Calculated properties

r²SCAN run on amorphous InGaZnO4 quenched at 270 K/ps, nearest metal to an H on metal at an O vacancy holding one H (charge -1; with two electrons trapped on metals) (remark: such values missed their lab check; a learned potential made the glass; most sites may ionize in a larger cell; most sites include a lasting rearrangement of the glass; most sites are probably less stable than at charge +1) finished: mean absolute ⁶⁷Zn quadrupolar coupling constant C_Q over 9 sites where that atom is Zn = 27.9 MHz, minimum absolute nuclear quadrupole coupling constant C_Q of zinc-67 among 9 sites where that atom is zinc = 16.8 MHz, ⁶⁷Zn C_Q magnitude (max of 9 Zn sites) = 53.5 MHz, site-to-site variation in the absolute ⁶⁷Zn quadrupole coupling constant C_Q (1σ, 9 zinc sites) = 13.0 MHz